Calculated properties

formula & symmetry & system & theory & result \\
\hline
Lu₂Ge₂O₇ & C2/m & neutral vacant lutetium site, 33-atom cell & r²SCAN-L & total magnetic moment per cell 3 Bohr magnetons; maximum local spin moment 0.460 Bohr magnetons \\
delafossite YCuO2 & R-3m & Sb substituting for Cu, 1 in 7 & PBEsol & total magnetic moment per cell 2 Bohr magnetons \\